Calculated properties

Formula	Symmetry	System	Theory	Remark	net magnetic moment μ [Bohr magnetons per atom]
Zr₃V₂S₂Se₈	P3m1	-	optB88-vdW	-	0.14
LaFe₃B₄O₁₂	R32	+1.5% biaxial strain in the (0001) plane	PBEsol+U	not the ground state	0.75
Li₈VO₆	R-3	+2.25% biaxial strain in the (0001) plane, other dimensions held	PBEsol	-	0.07
Bi4MnO8	P63mc	-	r2SCAN	-	0.23
SrV₂P₄O₁₄	P-1	+0.75% uniaxial strain along [010]	PBEsol	-	0.19
CoPdGe	P4/nmm	on the lattice of TiPdGe	WC	-	0.23
CoNiCu₂	P3m1	-3% biaxial strain in the (0001) plane, other dimensions held	PBE	-	0.52
TiPdAl2	Fm-3m	at 4.5 GPa	r2SCAN	doubtful	0.52